grain-boundary diffusion of Ag along the Σ11 (113)[1-10] symmetric tilt boundary of fcc Cu was studied in PBEsol (remark: the same calculation in r2SCAN missed its lab check), where its activation energy for diffusion along [1-10] (including any defect formation energy) equals 1.43 eV, its activation energy for diffusion along [33-2] (including any defect formation energy) equals 1.86 eV, its activation energy in the easiest direction minus the bulk value equals -0.48 eV and its segregation-corrected activation energy difference, Q<sub>gb</sub> + E<sub>seg</sub> − Q<sub>bulk</sub> (easiest direction) equals -0.73 eV. grain-boundary diffusion of Ta along the Σ11 (113)[1-10] symmetric tilt boundary of fcc Ir was studied in r²SCAN (remark: this method missed its lab check), where its activation energy for diffusion along [1-10] (including any defect formation energy) equals 2.73 eV, its activation energy for diffusion along [33-2] (including any defect formation energy) equals 3.93 eV, its activation energy in the easiest direction minus the bulk value equals -1.65 eV and its segregation-corrected activation energy difference, Q<sub>gb</sub> + E<sub>seg</sub> − Q<sub>bulk</sub> (easiest direction) equals -1.72 eV. Within RPBE, Mg grain-boundary diffusion in fcc Rh along the Σ5 (210)[001] symmetric tilt boundary (remark: the same calculation in r2SCAN missed its lab check) is found to have an activation energy for diffusion along [001] (including any defect formation energy) of 2.11 eV, an activation energy for diffusion along [1-20] (including any defect formation energy) of 2.38 eV, an activation energy in the easiest direction minus the bulk value of -1.20 eV and a segregation-corrected activation energy difference, Q<sub>gb</sub> + E<sub>seg</sub> − Q<sub>bulk</sub> (easiest direction) of -1.67 eV. Within RPBE, B diffusion along the Σ5 (001) twist grain boundary in bcc Mo (remark: the same calculation in r2SCAN missed its lab check) is found to have an activation energy for diffusion along [310] (including any defect formation energy) of 1.77 eV, an activation energy for diffusion along [-130] (including any defect formation energy) of 1.77 eV, an activation energy in the easiest direction minus the bulk value of 0.57 eV and a segregation-corrected activation energy difference, Q<sub>gb</sub> + E<sub>seg</sub> − Q<sub>bulk</sub> (easiest direction) of -2.61 eV. Within PBEsol, Mg interface diffusion at the Cu(111) ∥ TaN(0001) CSL interface (WC-type TaN, Ta termination) (4:3 heterointerface supercell, azimuthal angle 30°, misfit strain of -0.6% and -0.6% accommodated in TaN) (remark: the same calculation in r2SCAN missed its lab check; an idealized interface) is found to have an activation energy for diffusion along [-101] (including any defect formation energy) of 1.34 eV, an activation energy for diffusion along [1-21] (including any defect formation energy) of 1.34 eV, an activation energy in the easiest direction minus the bulk value of -0.54 eV and a segregation-corrected activation energy difference, Q<sub>gb</sub> + E<sub>seg</sub> − Q<sub>bulk</sub> (easiest direction) of -0.57 eV. molybdenum diffusion along the CSL heterointerface of Ir(111) and O-terminated low-quartz SiO<sub>2</sub>(0001) (13:4 heterointerface supercell, azimuthal angle 13.9°, misfit strain of -0.4% and -0.4% accommodated in SiO<sub>2</sub>) was studied in r²SCAN (remark: this method missed its lab check; an idealized interface; metastable, as the host can rebuild around the defect), where its activation energy for diffusion along [-101] (including any defect formation energy) equals 2.41 eV, its activation energy for diffusion along [1-21] (including any defect formation energy) equals 2.41 eV, its activation energy in the easiest direction minus the bulk value equals -2.22 eV and its segregation-corrected activation energy difference, Q<sub>gb</sub> + E<sub>seg</sub> − Q<sub>bulk</sub> (easiest direction) equals -3.45 eV. Within rev-vdW-DF2, diffusive transport of titanium in the bulk of ruthenium (remark: the same calculation in r2SCAN missed its lab check) is found to have an activation energy of diffusion, E<sub>a</sub>, with any defect formation energy included of 5.04 eV. Zn diffusion along the coincidence interface of Ru(0001) with Si-terminated 3C-SiC(111) (4:3 heterointerface supercell, azimuthal angle 30°, misfit strain of 1.4% and 1.4% accommodated in SiC) was studied in r²SCAN (remark: this method missed its lab check; an idealized interface), where its activation energy for diffusion along [2-1-10] (including any defect formation energy) equals 3.64 eV, its activation energy for diffusion along [01-10] (including any defect formation energy) equals 3.64 eV, its activation energy in the easiest direction minus the bulk value equals -1.07 eV and its segregation-corrected activation energy difference, Q<sub>gb</sub> + E<sub>seg</sub> − Q<sub>bulk</sub> (easiest direction) equals -1.80 eV. Within RPBE, W diffusion along the coincidence interface of Mo(110) with Ta-terminated WC-type TaN(0001) (matched at 15:14 surface cells, rotated by 0.4°, TaN strained by 1.4% and -0.7%) (remark: the same calculation in r2SCAN missed its lab check; an idealized interface) is found to have an activation energy for diffusion along [-111] (including any defect formation energy) of 4.30 eV, an activation energy for diffusion along [1-12] (including any defect formation energy) of 4.00 eV, an activation energy in the easiest direction minus the bulk value of -0.21 eV and a segregation-corrected activation energy difference, Q<sub>gb</sub> + E<sub>seg</sub> − Q<sub>bulk</sub> (easiest direction) of -0.23 eV. Within r²SCAN, Si diffusion along the Σ5 (001) twist grain boundary in bcc W (remark: this method missed its lab check) is found to have an activation energy for diffusion along [310] (including any defect formation energy) of 2.57 eV, an activation energy for diffusion along [-130] (including any defect formation energy) of 2.57 eV, an activation energy in the easiest direction minus the bulk value of -2.69 eV and a segregation-corrected activation energy difference, Q<sub>gb</sub> + E<sub>seg</sub> − Q<sub>bulk</sub> (easiest direction) of -4.31 eV. H GB diffusion in bcc Nb (along the Σ3(112)[1-10] STGB) was studied in RPBE (remark: the same calculation in r2SCAN missed its lab check), where its activation energy for diffusion along [1-10] (including any defect formation energy) equals 0.16 eV, its activation energy for diffusion along [11-1] (including any defect formation energy) equals 0.18 eV, its activation energy in the easiest direction minus the bulk value equals 0.01 eV and its segregation-corrected activation energy difference, Q<sub>gb</sub> + E<sub>seg</sub> − Q<sub>bulk</sub> (easiest direction) equals 0.04 eV.